DFT results

When acetylacetone (enol) adsorbed on Si0.5Ge0.5(100), with OH on each dimer's Si and H on its Ge, on alternate sides of the row (molecular adsorbate, areal density 0.82 nm⁻²) is calculated with r²SCAN+rVV10 (remark: one random arrangement of the alloy; at best metastable, as a reacted form is lower in r2SCAN+rVV10), the deformation energy of the surface is 0.09 eV, the deformation energy of the adsorbate is 0.03 eV, the interaction energy of the deformed adsorbate and surface is -0.99 eV and the nonlocal dispersion term of the adsorption energy is -0.30 eV. We ran RPBE//rev-vdW-DF2 on the dissociation step Mo(NH)F3(ad) → MoF3(ad) + NH(ad) on β-Mo2N(001) with mixed Mo/N termination and found that its activation barrier from the adsorbed reactant is 1.74 eV. We ran r²SCAN+rVV10 on V_O near the interface of HfO2/SiO2 on Si0.75Ge0.25(001) pseudomorphically strained to Si (0.3 Å into the Si0.75Ge0.25 from interface 1, the upper (001) face of Si0.75Ge0.25 against SiO2, total charge 0, reaction: Si-Si + H2O → Si-OH + H-Si) (remark: one path at one site in one model; not checked against measurements) and found that its forward barrier is 3.21 eV, its reverse barrier is 1.65 eV and its reaction energy (final less initial state) is 1.56 eV. When the band of the symmetric Si-Cl stretch of Cl bonded to Si (mixed with the Si-Si stretch of SiH bonded to two Cl and Si; one mode per cell) at the reacting site after the step SiHCl3(g) → SiHCl2* + Cl* (at two bonded surface atoms (bare Si and bare Si)) on otherwise H-covered Si(110) (1.3 nm² cell) is calculated with r²SCAN+rVV10 (remark: the product may have lower forms), the harmonic wavenumber is 531 cm-1 and the harmonic wavenumber with D in place of H is 515 cm-1. When O-deficient, Ba-doped monoclinic HfO2 (P21/c), 3.12% of cation sites holding Ba and 1.56% of O sites empty for charge neutrality (epitaxially strained to the (001) plane of the polar phase at 0% biaxial strain, in its own lowest-energy orientation, single Hf31BaO63 SQS) is calculated with r²SCAN+rVV10, the effective coordination number of Ba is 5.8, the mean bond length of Ba is 2.544 Å, the effective coordination number of Hf is 6.6, the mean bond length of Hf is 2.123 Å, the effective coordination number of O is 3.3 and the mean bond length of O is 2.124 Å. We ran HSE06 on r²SCAN geometries on an O atom (bonded to 2 In and 2 Ga at 1.89 to 2.51 Å) in a-InGaO (In:Ga = 1:1) (undefected host, quenched structure no. 2) (remark: such values missed their lab check; a learned potential made the glass) and found that its quadrupole coupling C_Q of ¹⁷O is -3.15 MHz. When an isolated slab of 8 cation layers cleaved from bulk α-Al2O3 (corundum, R-3c) along the (01-12) plane (indexed using lattice parameters 4.8, 4.8 and 13.0 Å, applied biaxial strain of -2%, nothing adsorbed) is calculated with r²SCAN+rVV10 (remark: not checked against measurements), the effective coordination number in cation layer 1 (counted from the surface, mean of both faces) is 4.8, the effective coordination number in cation layer 2 (counted from the surface, mean of both faces) is 5.9, the effective coordination number in cation layer 3 (counted from the surface, mean of both faces) is 5.8 and the effective coordination number in cation layer 4 (counted from the surface, mean of both faces) is 5.7. When Y-substituted wurtzite AlN (16.7% cation-site substitution) ((0001) film, equibiaxial strain -1%, one SQS realization (Al40Y8N48), single polarization domain) is calculated with DFT (r2SCAN) (remark: not checked against measurements), the piezoelectric constant e33 is 1.54 C/m², the piezoelectric constant e31 is -0.77 C/m², the piezoelectric constant e15 is -0.46 C/m² and the piezoelectric constant e31,f of a clamped film is -1.36 C/m².